First-principles data

added fluorine atom in amorphous Cu50Ta50, most favorable site in a single supercell, 2.14, 2.15, 2.23 and 2.26 Å from nearby Ta atoms, zero-point energy not included by r²SCAN (remark: not checked against measurements; a learned potential made the glass) -> ΔE_sol per atom from F2(g) at the lowest-energy site -2.66 eV
added boron atom in amorphous Ta4N5, in one cell, at the most stable site, with nearby atoms N 1.45, N 1.49, N 1.50, Ta 2.61, Ta 2.71, Ta 2.97, Ta 2.99 Å away, without zero-point energy by RPBE on rescaled r2SCAN geometries (remark: not checked against measurements; a most stable site has a host atom moved to another place, and a lower one may have been missed; a learned potential made the glass) -> solution energy per atom at the lowest-energy site, referenced to α-rhombohedral B -0.31 eV
added oxygen atom in amorphous Ru80P20, most favorable site in a single supercell, 1.92, 2.04, 2.05 and 2.10 Å from nearby Ru atoms, zero-point energy not included by r²SCAN (remark: not checked against measurements; a most stable site has a host atom moved to another place, and a lower one may have been missed; a learned potential made the glass) -> solution energy per atom at the energetically most favourable site, relative to spin-triplet O2(g) -0.70 eV
added chlorine atom in amorphous TiN, one supercell, lowest-energy site, Ti at 2.34, 2.59, 2.66, 2.74 and 2.75 Å, without ZPE by PBEsol on rescaled r2SCAN geometries (remark: not checked against measurements; the glass itself settled at a site, which makes this unsure; a site's energy may be too low, if the glass itself settled; a most stable site has a host atom moved to another place, and a lower one may have been missed; a learned potential made the glass) -> ΔE_sol per atom from Cl2(g) at the lowest-energy site -2.21 eV